DFT results

K2NaI2 (space group P4/nmm) / rev-vdW-DF2 / density: 2.66 g/cm³ / states at Fermi level: 0.12 per eV per atom